O2 on O-covered Re(0001) (θO = 1/4 ML)
functional: r2SCAN (VASP, free layers: 3, k points: 12, layers: 6, spin orbit: False)
O2 dissociation barrier: 0.00 eV
reaction energy for dissociative O2 adsorption: -6.99 eV

H hopping along Si⁰-Si²⁺-O at a Si(001)/SiO2 interface, model A (entry 20: Si-Si 2.36 Å, Si-O-Si 139°) with charge +1
functional: HSE06 (VASP, on relaxed structures, cutoff ev: 550, fock grid: Normal, force limit: 0.02, mesh: 3, test path: True)
migration barrier height ΔEm: 0.96 eV

interfacial Si hop via Si⁰-Si³⁺-O in Si(001)/SiO2 (model A, entry #14, 2.34 Å Si-Si bond, 138° Si-O-Si angle)
functional: PET-MAD (a learned potential)
formation energy with respect to the atom in crystalline silicon: 4.00 eV

O* on the Pd(111)-supported Tc monolayer
functional: the mean of r2SCAN and BEEF-vdW
O chemisorption energy at 1/4 ML: -3.91 eV
differential O adsorption energy from 1/4 to 1/2 ML: -3.47 eV
E(swapped) − E(unswapped) for the top two layers under oxygen: 0.73 eV per atom

substitutional P on Si site 4 of plane 2, with 4 Si nearest neighbors, in sample 2 of an amorphous Pt0.50Si0.50 contact to Si
functional: DFT (r2SCAN)
volume increase due to the dopant: 0.183 Å³
residual energy (dopant removed): 0.00028 eV
unsigned residual change in volume following dopant removal: 0.061 Å³

C for Si in plane 2 (site 4, with 3 Ti and 3 Si as neighbours) at a contact of amorphous Ti0.50Si0.50 on Si, sample 14
functional: HSE06 + SOC
segregation energy with respect to a bulk site: 0.11 eV
change in electron Schottky barrier height: 0.219 eV

B hopping along Si³⁺-O-Si⁴⁺ at a Si(001)/SiO2 interface, model B (across 25: Si-O-Si 153°) with charge +1
functional: hybrid DFT (HSE06)
migration barrier height ΔEm: 2.56 eV

Σ5(310) tungsten grain boundary with chlorine occupying interstitial position 1
functional: r2SCAN (CP2K, on a learned potential's structure, f shell: True, mesh ang: 36, transmission mesh ang: 170)
GB resistance-area product (RA): 1.796 fΩ m²

Si-site S at the junction of amorphous Ti0.50(Si,Ge)0.50 with Si0.5Ge0.5 (sample no. 11, layer 1, site no. 1, local environment: 2 Ge, 2 Si)
functional: r2SCAN (VASP, relaxed, k points: 4)
segregation energy with respect to a bulk site: -1.46 eV
change in electron Schottky barrier height: -0.139 eV
volume increase due to the dopant: -0.687 Å³

Σ3(112) grain boundary in W with O at interstitial site 1
functional: PET-MAD (a learned potential)
segregation energy normalized by the number of defects: -2.32 eV
excess volume: 0.507 Å

As for Ge in plane 5 (site 3, with 2 Ge and 2 Si as neighbours) at a contact of amorphous Ti0.50(Si,Ge)0.50 on Si0.5Ge0.5, sample 22
functional: r2SCAN (VASP, unrelaxed)
segregation energy with respect to a bulk site: -0.24 eV
change in electron Schottky barrier height: -0.870 eV

Ge(Si3+ site)-O-Si3+ migration pathway of fluorine in Si(110)/SiO2 interface structure D (system charge -1, across #13, Si-O-Si = 137 deg)
functional: HSE06 (VASP, on relaxed structures, arrangements: 3, test path: True)
migration barrier height ΔEm: 1.80 eV

silicon atom jump along Si(III)–Ge–O, with germanium in place of a second Si(III), at entry 6 (2.32 Å Si–Si distance, 155° Si–O–Si angle) of -2.2%-strained amorphous SiO2 hosting an oxygen vacancy
functional: r2SCAN (VASP, relaxed, arrangements: 3, force limit: 0.015)
E_final − E_initial for the jump: -0.900 eV

substitutional Al on Si site 2 of plane 2, with 4 Si nearest neighbors, in sample 4 of an amorphous Ti0.33Si0.67 contact to Si
functional: HSE06 + SOC
segregation energy with respect to a bulk site: -0.69 eV
change in electron Schottky barrier height: 0.430 eV

oxygen on a monolayer of Hf on Nb on Hf(0001)
functional: HSE06 (our DFT code, free layers: 2, k points: 12, layers: 4)
remark: may be unconverged
ΔWF at 1/4 ML coverage: -0.24 eV

P for Si in plane 3 (site 1, with 2 Ge and 2 Si as neighbours) at a contact of amorphous Ti0.50(Si,Ge)0.50 on Si0.5Ge0.5, sample 6
functional: HSE06 + SOC
segregation energy with respect to a bulk site: -1.02 eV
change in electron Schottky barrier height: -0.470 eV